| crystal | symmetry | case | method | remark | result |
|---|---|---|---|---|---|
| ligand substitution in aqueous medium according to [Pb(C$_{2}$H$_{3}$O$_{2}$)(H$_{2}$O)$_{3}$]⁺ + C$_{2}$H$_{3}$O$_{2}$⁻ → [Pb(C$_{2}$H$_{3}$O$_{2}$)$_{2}$(H$_{2}$O)] + 2 H$_{2}$O | - | ligand, in any protonation state: acetate | ωB97M-V/SMD//B3LYP-D4 with no outer waters | this method missed its lab check; the method's mean absolute error on like measurements is 9.3 log units | log K for binding at 25 °C 7.1; Δ$_{r}$G⦵(25 °C) -40.7 kJ mol⁻¹ |
| (0001)-oriented hexagonal La$_{2}$O$_{3}$ with a hydroxylated surface carrying 10.0 OH sites per nm² | - | O atom (in C4H10AlO; bonded to C and Al, and to La of the surface; accepting 2 H bonds from O) of the adsorbed product of the step O-H* + AlMe2(OiPr) → O-AlMe(OiPr)* + CH4, at a coverage of 0.83/nm² | r2SCAN ΔSCF on r2SCAN+rVV10 geometries | not checked against measurements; one of several forms of this termination; the surface is metastable, as it has a lower form; the product may have lower forms; a little less sure, as it converged slowly | O 1s core-level shift with respect to O bound to C and Al in gaseous dimethylaluminum isopropoxide -1.77 eV; final-state (screening) part of the O 1s shift (relative to O bonded to C and Al in gaseous AlMe2(OiPr)) -1.15 eV |
| metathesis reaction SiF$_{4}$ + SiCl(CH$_{3}$)$_{3}$ → SiClF$_{3}$ + SiF(CH$_{3}$)$_{3}$ in the gas phase | - | - | CCSD(T)//ωB97X-D3(BJ) | not checked against measurements | reaction enthalpy ΔH$_{r}$ (298 K) 18.5 kJ mol⁻¹ |
| amorphous In-Ga-O with In:Ga = 1:2 | - | Ga atom (bonded to 4 O at 1.82 to 1.91 Å) (the higher in coupling of 2 such), melt-quench model no. 3, without defects | r2SCAN with semicore states | such values missed their lab check; a learned potential made the glass; the sign means little, as η is near 1 | ⁷¹Ga QCC (C_Q) 19.3 MHz |
| c-silicon | - | Bi$_\text{Si}$–Bi$_\text{Si}$ complex, charge 0, atom: Bi with 3 Si at 2.64 to 2.65 Å and 1 Bi at 3.19 Å, part of the defect | r2SCAN ΔSCF | such values missed their lab check, which had only other elements; one k-point can split like atoms by about 0.3 eV; the frozen core may make Bi's shifts too large | Bi 4f core-level binding energy shift relative to substitutional Bi on the Si site in charge state +1 -0.95 eV; initial-state component of the Bi 4f XPS chemical shift, referenced to bismuth substituting for silicon in the +1 charge state -0.89 eV; core-hole screening contribution to the Bi 4f binding-energy shift with respect to substitutional Bi_Si with charge +1 -0.06 eV |
| amorphous In-Zn-O with In:Zn = 1:1 | - | In atom (bonded to 5 O at 2.05 to 2.58 Å), melt-quench model no. 7, without defects | r2SCAN with semicore states | such values missed their lab check, which had only other elements; a learned potential made the glass | indium-115 quadrupolar coupling C_Q -172 MHz |
| short-circuited CoSi$_{2}$(001)/Hf$_{0.5}$Zr$_{0.5}$O$_{2}$(001)/CoSi$_{2}$(001) capacitor with a ferroelectric Pca2_1 film and Si-terminated electrodes | - | 8 cation planes thick, ordered alloy, fluorite-type CoSi2 strained to fit the film, abrupt single-domain model, polarization counted from cubic fluorite, with 1 O added for each outermost cation at its top interface, at the top electrode | PBEsol with a finer k-mesh on r2SCAN+rVV10 geometries | the same calculation in r2SCAN+rVV10 missed its lab check; the electrode is strained by up to 5.1%; an electrode reconstructed; includes any change in the interface's bonding | change in electron Schottky barrier height on polarization reversal (P away from minus toward the electrode) 0.31 eV |
| bare wz-ZnO(10$\bar{1}$0) | - | recoil ejection of O from the surface, PKA: outermost O, 3 O-Zn bonds to the surface, polar angle 25° from the outward normal, random unblocked azimuth, 1.34 nm² cell, 0 K | DFT-r2SCAN | not checked against measurements | neutral O removal energy at frozen geometry 6.25 eV |
| dissociation of adsorbed SiH$_{3}$CH$_{3}$ into adsorbed SiH$_{2}$CH$_{3}$ and H on the I-covered, Si-terminated Mo$_{3}$Si(110) surface (5.9 I nm⁻²) | - | periodic surface cell of 1.35 square nanometres | harmonic transition-state theory on RPBE//rev-vdW-DF2 | the layer rearranges into a higher form than its reference, and a lower one may exist; getting through the layer probably has a higher barrier; the reactant is unbound in this method, so this means little | log10 k$_{f}$(200 °C) in s⁻¹ -1.1; log10 k$_{f}$(300 °C) in s⁻¹ 0.9; log10 k$_{f}$(400 °C) in s⁻¹ 2.3 |
| an extra O atom in amorphous Cu50Ta50 | - | in one cell, at the highest saddle of the easiest endless path, with nearby atoms Ta 1.98, Cu 2.02, Ta 2.06, Ta 2.18, Ta 2.46 Å away, without zero-point energy | PBEsol on rescaled r2SCAN geometries | not checked against measurements; the glass itself settled at a site, which makes this unsure; a most stable site has a host atom moved to another place, and a lower one may have been missed; for H in metallic glasses such barriers are mostly above the measured ones; a learned potential made the glass | energy barrier to diffusion E$_{diff}$ 2.17 eV |
| CaI$_{2}$ bilayer with antiparallel layers shifting laterally from AbC AcB to AbC BaC stacking order | - | stacking order: bottom → top, anions: uppercase | r2SCAN+rVV10 | not checked against measurements | energy per unit length of a shear soliton (FK model) 0.379 eV/nm; line energy of a tensile domain wall in the Frenkel-Kontorova model 0.599 eV/nm; FK-model width of a tensile domain boundary 4.89 nm |
| N on O's site near the interface of SiO2 on Si(001) | - | 5.5 Å into the amorphous SiO2 from interface 2, at a site bonded to 2 Si, Fermi level at the VBM of Si, against N2 molecules and O2 molecules | DFT-HSE06 | one site in one model; not checked against measurements | formation energy of the 0 charge state 5.37 eV; formation energy of the -1 charge state 5.44 eV |
| rock-salt tantalum carbide | - | N hopping between interstitial positions, path: the lowest for long-range travel | DFT-PBEsol | a rival form or path lies close; it may have changed its form; not checked against measurements | activation energy for migration under +2% biaxial strain in the (001) plane 1.278 eV |
| gas-phase abstraction reaction of MoF$_{6}$ with GeH$_{3}$ to give MoF$_{5}$ and GeH$_{3}$F | - | - | ωB97X-D3(BJ) | - | entropy of reaction at 298 K and 1 bar 35.7 J/(mol K); reaction zero-point energy change ΔE$_{ZPE}$ 4.7 kJ mol⁻¹ |
| silicon carbide | P6$_{3}$mc, No. 186 | recoil event initiated on the carbon sublattice, 4H polytype, PKA on one of the inequivalent sites with 4 Si nearest neighbors, 192-atom supercell at 0 K, recoil along [0.45 0.55 -1 0.12], 26° from the direction to a bonded neighbor, impact parameter 0.8 Å with the C atom 3.0 Å ahead, single trajectory at a PKA energy of 51.4 eV | r2SCAN molecular dynamics | may depend on what counts as a vacant site | final number of carbon vacancies (V_C) 1; final number of silicon vacancies (V_Si) 0.00 |
| aminated m-HfO$_{2}$(001) with 3.8 bridging NH$_{2}$/nm² and 3.8 bridging OH/nm² | - | C atom (in C7H5CoO2; bonded to O and Co, and to N of the surface) of reacted CoCp(CO)2 (turned into C7H7CoNO2 (with NH2 from the slab, on Hf)), at a coverage of 0.95/nm² | r2SCAN on r2SCAN+rVV10 geometries | the surface is metastable, as it has a lower form; other products may be lower | C Bader charge (ground state) 1.21 e |